Computed values

- AsGa4P2Sb (Cm, monoclinic), 1 + 1 superlattice: PET-OMAD-S (machine-learned potential) speed of sound (shear waves, polycrystal) 2.749 km s⁻¹, ΘD (elastic) 321.6 K
- TaV4Zr (F-43m, cubic), 1 + 1 superlattice: vdW-DF3-opt1 speed of sound (shear waves, polycrystal) 1.444 km s⁻¹, ΘD (elastic) 197.5 K
- CaZnP (C2/m): DFT (PBEsol) speed of sound (shear waves, polycrystal) 2.934 km s⁻¹, ΘD (elastic) 355.6 K
- AlGaN2 (P3m1, trigonal), 3 + 3 superlattice: DFT (PBEsol) speed of sound (shear waves, polycrystal) 4.889 km s⁻¹, ΘD (elastic) 729.1 K
- Al4GdIn2Y (P4/mmm, tetragonal), 1 + 1 superlattice: DFT (PBEsol) speed of sound (shear waves, polycrystal) 3.077 km s⁻¹, ΘD (elastic) 368.9 K
- MoWAl10 (P312), 1 + 1 superlattice: hybrid DFT (HSE06) speed of sound (shear waves, polycrystal) 4.659 km s⁻¹, ΘD (elastic) 617.4 K
- Au2CaSn2 (C2/m, monoclinic): DFT (PBEsol) speed of sound (shear waves, polycrystal) 1.431 km s⁻¹, ΘD (elastic) 166.8 K